| Compound | Space group | Functional | Remark | ΔH_mix relative to GaAl3B2N6 (Cm) and GaSc3B2N6 (Cm) [meV atom⁻¹] |
|---|---|---|---|---|
| GaScAl2B2N6 | Cm | rSCAN | doubtful: it includes the strain energy of another functional's geometry | -30.25 |
| GaSc2AlB2N6 | Cm | PET-OMAD-S+D3(BJ) (machine-learned potential) | doubtful: the cell and its end members may not have kept one structure | 14.40 |